Calculated properties

Calculations on an In atom (bonded to 5 O; to 6 O without the defect; 2.60 Å from the defect) at an O vacancy (charge +2; the missing O was bonded to 3 In and 1 Ga; nearest metals Ga at 2.2 Å, In at 2.2 Å, In at 2.3 Å, In at 2.6 Å and Ga at 3.4 Å) in amorphous InGaZnO4 with r2SCAN (remark: such values missed their lab check, which had only other elements; a learned potential made the glass; the sign means little, as η is near 1) yield a quadrupole coupling constant C_Q of ¹¹⁵In of 293 MHz and an asymmetry parameter η of the electric field gradient tensor of 0.90.